Calculated properties

tetragonal Pu-Pt-Sn compound Pu2Pt2Sn (space group P4/mbm, no. 127) by r2SCAN-L (remark: doubtful: it includes the strain energy of another functional's geometry) => formation energy -0.96 eV/atom
monoclinic Y2Mo2C3 (yttrium molybdenum carbide) (space group C2/m, no. 12) by PET-MAD-S 1.6 (machine-learned potential) => formation energy -0.47 eV/atom
ZrPdGe (space group Pnma) by OFR2 => formation energy -0.93 eV/atom
orthorhombic Ta-Ru-Ni-Pt compound TaRuNiPt (space group Pmmm, no. 47) by GGA-PBEsol => formation energy -0.48 eV/atom